Simulation summary

r2SCAN run on α-quartz SiO2 [P3221], P on Si's site next to S on O's site, charge -1 (remark: such values missed their lab check; the frozen core may make Si's shifts 10 to 20% too large) finished: initial-state Si 2p binding-energy shift from the perfect crystal (one atom 2.2 Å from the defect's centre) = -1.61 eV, initial-state Si 2p binding-energy shift from the perfect crystal (one atom 3.2 Å from the defect's centre) = -0.61 eV, initial-state Si 2p binding-energy shift from the perfect crystal (one atom 3.5 Å from the defect's centre) = -0.71 eV, initial-state Si 2p binding-energy shift from the perfect crystal (one atom 3.9 Å from the defect's centre) = -0.82 eV
r2SCAN run on diamond cubic Si [#227], O(i)–B(Si) pair, net charge -1 e (remark: such values missed their lab check; one k-point can split like atoms by about 0.3 eV; the frozen core may make Si's shifts 10 to 20% too large) finished: initial-state Si 2p binding-energy shift from the perfect crystal (one atom 1.1 Å from the defect's centre) = -0.12 eV, initial-state Si 2p binding-energy shift from the perfect crystal (mean over 2 atoms 2.6 Å from the defect's centre) = -0.26 eV, initial-state Si 2p binding-energy shift from the perfect crystal (one atom 2.9 Å from the defect's centre) = -0.02 eV, initial-state Si 2p binding-energy shift from the perfect crystal (one atom 3.1 Å from the defect's centre) = -0.49 eV, initial-state Si 2p binding-energy shift from the perfect crystal (one atom 3.2 Å from the defect's centre) = -0.49 eV, initial-state Si 2p binding-energy shift from the perfect crystal (one atom 3.3 Å from the defect's centre) = -0.42 eV